Simulation summary

The DFT code (rVV10) gives Zr in siliceous STF zeolite containing 0 Ge a magnitude of the H2O adsorption energy of 95.7 kJ/mol, a magnitude of the CH3CN adsorption energy of 121 kJ/mol, a density of 1.74 g/cm³ and a Df of 4.7 Å.